When gaseous ZrF4(SMe2) (name: (dimethyl sulfide)tetrafluorozirconium) is calculated with G0W0@ωB97X-D3(BJ)//ωB97X-D3(BJ) (remark: not checked against measurements), the binding energy of occupied level 13 (counted from the highest, with levels of like energy grouped) is 20.7 eV, the binding energy of occupied level 14 (counted from the highest, with levels of like energy grouped) is 23.9 eV, the binding energy of occupied level 15 (counted from the highest, with levels of like energy grouped) is 26.2 eV, the binding energy of occupied level 16 (counted from the highest, with levels of like energy grouped) is 34.7 eV, the binding energy of occupied level 17 (counted from the highest, with levels of like energy grouped) is 35.8 eV and the binding energy of occupied level 18 (counted from the highest, with levels of like energy grouped) is 39.8 eV.
When gaseous Mo(cod)(CO)4 (name: tetracarbonyl(1,5-cyclooctadiene)molybdenum) is calculated with G0W0@ωB97X-D3(BJ)//ωB97X-D3(BJ) (remark: not checked against measurements), the binding energy of occupied level 13 (counted from the highest, with levels of like energy grouped) is 14.8 eV, the binding energy of occupied level 14 (counted from the highest, with levels of like energy grouped) is 15.1 eV, the binding energy of occupied level 15 (counted from the highest, with levels of like energy grouped) is 15.2 eV, the binding energy of occupied level 16 (counted from the highest, with levels of like energy grouped) is 15.5 eV, the binding energy of occupied level 17 (counted from the highest, with levels of like energy grouped) is 16.0 eV and the binding energy of occupied level 18 (counted from the highest, with levels of like energy grouped) is 16.1 eV.
When gaseous CoCl(CO)2 (name: dicarbonylchlorocobalt) is calculated with G0W0@ωB97X-D3(BJ)//ωB97X-D3(BJ) (remark: not checked against measurements), the binding energy of occupied level 13 (counted from the highest, with levels of like energy grouped) is 12.2 eV, the binding energy of occupied level 14 (counted from the highest, with levels of like energy grouped) is 15.8 eV, the binding energy of occupied level 15 (counted from the highest, with levels of like energy grouped) is 16.2 eV, the binding energy of occupied level 16 (counted from the highest, with levels of like energy grouped) is 17.2 eV, the binding energy of occupied level 17 (counted from the highest, with levels of like energy grouped) is 17.3 eV and the binding energy of occupied level 18 (counted from the highest, with levels of like energy grouped) is 20.2 eV.
We ran G0W0@ωB97X-D3(BJ)//ωB97X-D3(BJ) on gaseous Hf(NMe2)2(OiPr) (name: bis(dimethylamido)(isopropoxo)hafnium) (remark: not checked against measurements) and found that its binding energy of occupied level 13 (counted from the highest, with levels of like energy grouped) is 15.3 eV, its binding energy of occupied level 14 (counted from the highest, with levels of like energy grouped) is 15.4 eV, its binding energy of occupied level 15 (counted from the highest, with levels of like energy grouped) is 15.8 eV, its binding energy of occupied level 16 (counted from the highest, with levels of like energy grouped) is 16.2 eV, its binding energy of occupied level 17 (counted from the highest, with levels of like energy grouped) is 19.2 eV and its binding energy of occupied level 18 (counted from the highest, with levels of like energy grouped) is 19.7 eV.
When gaseous RuHCl2 (name: dichlorohydridoruthenium) is calculated with G0W0@ωB97X-D3(BJ)//ωB97X-D3(BJ) (remark: not checked against measurements), the binding energy of occupied level 13 (counted from the highest, with levels of like energy grouped) is 24.7 eV and the binding energy of occupied level 14 (counted from the highest, with levels of like energy grouped) is 25.2 eV.
We ran G0W0@ωB97X-D3(BJ)//ωB97X-D3(BJ) on gaseous Co(NH2)(cod) (name: amido(1,5-cyclooctadiene)cobalt) (remark: not checked against measurements) and found that its binding energy of occupied level 13 (counted from the highest, with levels of like energy grouped) is 10.0 eV, its binding energy of occupied level 14 (counted from the highest, with levels of like energy grouped) is 10.3 eV, its binding energy of occupied level 15 (counted from the highest, with levels of like energy grouped) is 11.6 eV, its binding energy of occupied level 16 (counted from the highest, with levels of like energy grouped) is 11.6 eV, its binding energy of occupied level 17 (counted from the highest, with levels of like energy grouped) is 11.6 eV and its binding energy of occupied level 18 (counted from the highest, with levels of like energy grouped) is 11.8 eV.
We ran G0W0@ωB97X-D3(BJ)//ωB97X-D3(BJ) on gaseous Ti(GeH3)(NMe2)3 (name: tris(dimethylamido)(germyl)titanium) (remark: not checked against measurements) and found that its binding energy of occupied level 13 (counted from the highest, with levels of like energy grouped) is 19.9 eV, its binding energy of occupied level 14 (counted from the highest, with levels of like energy grouped) is 22.9 eV and its binding energy of occupied level 15 (counted from the highest, with levels of like energy grouped) is 27.2 eV.
When gaseous Mo(EtCp) (name: (ethylcyclopentadienyl)molybdenum) is calculated with G0W0@ωB97X-D3(BJ)//ωB97X-D3(BJ) (remark: not checked against measurements), the binding energy of occupied level 13 (counted from the highest, with levels of like energy grouped) is 13.4 eV, the binding energy of occupied level 14 (counted from the highest, with levels of like energy grouped) is 14.4 eV, the binding energy of occupied level 15 (counted from the highest, with levels of like energy grouped) is 15.3 eV, the binding energy of occupied level 16 (counted from the highest, with levels of like energy grouped) is 16.5 eV, the binding energy of occupied level 17 (counted from the highest, with levels of like energy grouped) is 17.4 eV and the binding energy of occupied level 18 (counted from the highest, with levels of like energy grouped) is 17.7 eV.
When gaseous Ru(CO)4(NCMe) (name: (acetonitrile)tetracarbonylruthenium) is calculated with G0W0@ωB97X-D3(BJ)//ωB97X-D3(BJ) (remark: not checked against measurements), the binding energy of occupied level 13 (counted from the highest, with levels of like energy grouped) is 30.1 eV and the binding energy of occupied level 14 (counted from the highest, with levels of like energy grouped) is 34.0 eV.
When gaseous Ru(C2H4)(CO)3 (name: tricarbonyl(ethylene)ruthenium) is calculated with G0W0@ωB97X-D3(BJ)//ωB97X-D3(BJ) (remark: not checked against measurements), the binding energy of occupied level 13 (counted from the highest, with levels of like energy grouped) is 19.0 eV, the binding energy of occupied level 14 (counted from the highest, with levels of like energy grouped) is 20.0 eV, the binding energy of occupied level 15 (counted from the highest, with levels of like energy grouped) is 24.8 eV and the binding energy of occupied level 16 (counted from the highest, with levels of like energy grouped) is 34.4 eV.
We ran G0W0@ωB97X-D3(BJ)//ωB97X-D3(BJ) on gaseous Hf(NEtMe)3 (name: tris(ethylmethylamido)hafnium) (remark: not checked against measurements) and found that its binding energy of occupied level 13 (counted from the highest, with levels of like energy grouped) is 19.1 eV, its binding energy of occupied level 14 (counted from the highest, with levels of like energy grouped) is 21.2 eV, its binding energy of occupied level 15 (counted from the highest, with levels of like energy grouped) is 23.8 eV, its binding energy of occupied level 16 (counted from the highest, with levels of like energy grouped) is 26.9 eV and its binding energy of occupied level 17 (counted from the highest, with levels of like energy grouped) is 39.0 eV.
When gaseous MeOCH2CH2OMe (name: 1,2-dimethoxyethane) is calculated with G0W0@ωB97X-D3(BJ)//ωB97X-D3(BJ), the binding energy of occupied level 13 (counted from the highest, with levels of like energy grouped) is 17.1 eV.